Calculated properties

| Formula | System | Functional | Remark | Result |
|---|---|---|---|---|
| the reaction Ru(acac)2(CO)2* → Ru(acac)2(CO)* + CO* on Ru(10-15) precovered with 5.9 Al per nm² | 1.69 nm² cell, acac: acetylacetonate | harmonic transition-state theory on optB88-vdW//rev-vdW-DF2 | the same calculation in rev-vdW-DF2 missed its lab check on clean surfaces' barriers; may be too fast, as any rise to the separated fragments isn't counted | log10 of the forward rate constant in s⁻¹ at 200 °C 2.1; log10 of the forward rate constant in s⁻¹ at 300 °C 4.0; log10 of the forward rate constant in s⁻¹ at 400 °C 5.3; log10 of the reaction probability per incident gas molecule at 300 °C 0.0 |
| cyclo[C(O)CCCHCHCH](ads) → CCCHCHCHCO(ads) on Ir(100) | - | harmonic transition-state theory on r²SCAN+rVV10//rev-vdW-DF2 | the same calculation in rev-vdW-DF2 missed its lab check on barriers | log10 of the forward rate constant in s⁻¹ at 200 °C 5.2; log10 of the forward rate constant in s⁻¹ at 300 °C 6.6; log10 of the forward rate constant in s⁻¹ at 400 °C 7.6; log10 of the reverse rate constant in s⁻¹ at 300 °C -1.4 |